DFT results

Calculations on Cl1 Ga1 Y1 (space group P-3m1, No. 164) with r2SCAN+rVV10 yield an exfoliation energy of 13.2 meV/Å², a depth of a free layer's highest filled level below the vacuum's of 4.08 eV, a net moment of a free layer of 0 μB per nm², a calculated excess of a free layer's band gap over the crystal's of 0.00 eV and a step in the vacuum level across a free layer of 0.00 eV.

Calculations on Li1 Lu2 Na1 O4 (space group R-3m, No. 166) with DFT-HSE06 yield a magnetic moment of 0.0 μB per atom.

With DFT-HSE06, we obtain for Rb2PdI5 (space group P4/mmm) a calculated band gap of 0.3 eV.

Calculations on Cs2 H6 Si1 (space group Fm-3m, No. 225) (start: HSE06) with GW (G₀W₀@HSE06) yield a calculated band gap of 5.1 eV.

With DFT-r2SCAN, we obtain for As8 P8 Te4 (space group P-1, No. 2) an electronic permittivity by r2SCAN of 8.10.

With DFT-r2SCAN, we obtain for Pb2FeTaO6 (space group R3) a formation energy of -2.0 eV per atom.

With DFT-r2SCAN, we obtain for La2Au2Cd (space group P4/mbm) a formation energy of -0.8 eV per atom.

With r2SCAN+U, we obtain for Mn1 O6 Sr2 Tc1 (space group P4/mmm, No. 123) a density of 5.96 g/cm³, an energy above competing phases of 13 meV/atom and a states at Fermi level of 0.19 per eV per atom.